Task: estimate the r²SCAN+rVV10 result for Sn3In3Fe2O7 in R3m, No. 160.
Answer: net magnetization 0.33 μB per atom

Task: estimate the r²SCAN result for Ti4SiC3 in P63/mmc, No. 194.
Answer: net magnetization 0.00 μB per atom

Task: estimate the r²SCAN result for Eu2NBr in R-3m (remark: the magnetic order is undecided).
Answer: net magnetization 3.50 μB per atom

Q: What does HSE give for Ag2NaF6 in P1, No. 1?
A: The net magnetization is 0.11 μB per atom.

Q: What does r²SCAN+rVV10 give for LaBi2 in Pnma?
A: The net magnetization is 0.00 μB per atom.

Q: What does r²SCAN give for MoSrBa2O6 in P21/c, No. 14?
A: The net magnetization is 0.00 μB per atom.

Q: What does r²SCANh give for KNO in P21/c, No. 14?
A: The net magnetization is 0.00 μB per atom.

Q: What does r²SCAN give for NaNiSO4F in C2/c, No. 15?
A: The net magnetization is 0.00 μB per atom.